Simulation summary

gas-phase dissociative electron attachment e⁻ + PMe2(iPr) → PMe(iPr) + CH3⁻ by ωB97M-V//ωB97X-D3(BJ) (remark: not checked against measurements) => thermochemical threshold energy at 0 K 3.14 eV
CsCl-type LiPd [Pm-3m], r2SCAN-relaxed structure by HSE => mean Fermi velocity 12.8 ×10⁵ m/s